Calculated properties

We ran r²SCAN+rVV10 on monoclinic P₂Te [C2/m, monoclinic] and found that its lightness (L*) is 68, its CIELAB a* (+ red, − green) is 3, its CIE b* is 0.00 and its colour coordinate C* (CIELAB) is 3.
We ran r²SCAN+SOC on monoclinic ScPaBa₂As₄ [P2/m, monoclinic] and found that its valence-band spin-splitting energy is 0.00 meV, its k-linear spin-splitting coefficient of the valence band is 0.00 eV Å, its energy separation of the spin-split conduction bands is 0.00 meV and its conduction-band spin-splitting coefficient α is 0.00 eV Å.
We ran r²SCAN+rVV10 on C6H2BrClI2 [P21] and found that its Bader volume averaged over C sites is 10.7 Å³, its Bader volume averaged over H sites is 6.5 Å³, its Bader volume averaged over I sites is 42.0 Å³, its Bader volume averaged over Br sites is 33.3 Å³ and its Bader volume averaged over Cl sites is 29.7 Å³.
We ran r2SCAN meta-GGA on Sc2Nb3Si4 [P21/c] and found that its Bader volume averaged over Sc sites is 11.2 Å³, its Bader volume averaged over Nb sites is 15.7 Å³ and its Bader volume averaged over Si sites is 20.4 Å³.